Simulation summary

FeScF6 (R-3), in the unit cell of FeAuF6 by GW (G₀W₀@HSE06) → theoretical E_gap 8.75 eV
La6MoO12 (R-3) by M06-SX → theoretical E_gap 4.41 eV
Ca3Al2As4 (C2/c) by SCAN+rVV10 → theoretical E_gap 1.38 eV
Mo2BP (P6_3/mmc), in the unit cell of Ta2BP by DFT-HSE06 → theoretical E_gap 0.00 eV
NaAlS2 (C2), on the lattice of NaAlSe2 by r²SCANh → theoretical E_gap 4.25 eV
ZrTiSe2Te2 (P3m1) by r²SCAN+D3(BJ) → theoretical E_gap 0.00 eV
VRuGe (P-6m2), on the lattice of NbRuGe by DFT-HSE06 → theoretical E_gap 0.00 eV
YTaAs (I4/mmm), (001) plane strained biaxially by +2.25%, remaining dimensions unchanged by DFT-HSE06 → theoretical E_gap 0.00 eV